First-principles data

Compound; Case; Method; Remark; Number of unpaired electrons in the 0 charge state; on-site magnetic moment of Mo in the +5 charge state, integrated over the PAW sphere [μ_B]; on-site magnetic moment of Mo in the +4 charge state, integrated over the PAW sphere [μ_B]; on-site magnetic moment of Mo in the +3 charge state, integrated over the PAW sphere [μ_B]; on-site magnetic moment of Mo in the +2 charge state, integrated over the PAW sphere [μ_B]; on-site magnetic moment of Mo in the +1 charge state, integrated over the PAW sphere [μ_B]
yttrium aluminum garnet (Al5O12Y3); Mo interstitial defect; r2SCAN; "the spin is unsure; a lower state may be missing"; 0.0; 0.81; 1.56; 2.36; 1.56; 0.84